formula	symmetry	system	theory	remark	CBM effective mass [m_e]	measured
Ge3O8Si	P2/m, monoclinic	biaxial ε∥ = +1.6%, (010) plane	PBE+D3(BJ)	-	0.28	-
ScPb2NbO6	Pmm2	-	mBJ	doubtful	1.20	-
C5HfSi4	P3m1, trigonal	-	GFN1-xTB (tight binding)	-	4.20	-
SSe2Te2Zn5	Imm2, orthorhombic	under uniaxial strain of -0.8% in the [100] direction	PBEsol	-	0.10	-
SnPSe3	P21/c	-2% uniaxial strain along [100]	PBE	doubtful: the k-points may have missed a band edge, or a crossing of bands	0.63	-
SnGeO4	Pmn21	+4.5% uniaxial strain along [100], other dimensions held	PBEsol	-	0.14	-
Na2MgSe2	Ibam	-	PBEsol	-	0.21	-
lonsdaleite (C)	-	biaxial ε∥ = +2%, (0001) plane	SCC-DFTB (tight binding)	-	0.52	unstrained C (diamond, Fd-3m): electron mass 0.386 m_e (single crystal, conductivity, time-resolved cyclotron resonance)
Ga2In4SSe5	-	two-dimensional crystal, biaxially strained in plane by -1.5%	PBEsol	-	0.19	-
Mo2S7SeW2	Pm, monoclinic	-	r²SCAN+D3(BJ)	doubtful	0.57	-
InLa2O6Sc	R3, rhombohedral	-	PBEsol	-	0.67	-
BaHfS3	P4mm, tetragonal	-	PBEsol	-	0.21	-
AlInO3	R3c, rhombohedral	-	AM05	-	0.29	-
Hf2KO6Sc	Amm2, orthorhombic	P = 10 GPa	GLLB-SC	-	2.26	-
GaN4Sc3	R-3m, rhombohedral	+2.25% strain along the [11-20] axis, no transverse cell relaxation	PBEsol	doubtful: the gap is so narrow that the bands may be inverted	0.35	-
CrO	P42/mmc	-1.6% biaxial strain in the (001) plane	SCAN	-	0.82	-
O2Ti	Pnma, orthorhombic	(001)-plane biaxial strain: +3%, cell clamped out of plane	GFN1-xTB (tight binding)	doubtful: it relaxed to a cell whose proportions differ from the given one's by over 8%	2.44	unstrained O2Ti (anatase, I41/amd): electron mass 1 m_e (smallest effective mass, slightly oxygen-deficient)
BiCs2F6Na	Fm-3m, cubic	cell parameters taken from Cs2CuBiF6	r2SCAN	-	1.29	-
Al3B5N8	Cm, monoclinic	under uniaxial strain of -1% in the [100] direction	PBEsol	-	0.42	-
Li2O7P2Pd	Imma, orthorhombic	under uniaxial strain of +2.25% in the [100] direction	PBE	-	3.50	-
O4SiSn	P21/c, monoclinic	under uniaxial strain of -1% in the [100] direction	PBEsol	-	0.29	-
ScGa2AlO6	R3	-	GLLB-SC	-	0.42	-
Al2LuO6Y	P-3m1, trigonal	biaxial ε∥ = -0.8%, (0001) plane	PBE	doubtful	0.38	-
GeO6Si2	C222, orthorhombic	under uniaxial strain of +2% in the [001] direction	PBEsol	-	0.54	-
Pb2SnTiO6	P4mm	-	PBEsol+U	-	0.44	-
ZrTiO4	P4/nbm	-	GLLB-SC	-	4.04	-
Cd4Mg4S5Se3	R3m, rhombohedral	-	PBE	-	0.17	-
BiSb3Se6	-	sheet	PW91	-	0.12	-
LaScNb2O8	I-4	+3% uniaxial strain along [001]	PBEsol	doubtful	3.20	-
Cu2InGaO4	P-3m1	-	r2SCAN	-	0.48	-
tetragonal BaO2	-	under uniaxial strain of +2% in the [100] direction	GLLB-SC	-	0.56	-
ScBN2	P3m1	-	vdW-DF	doubtful	0.96	-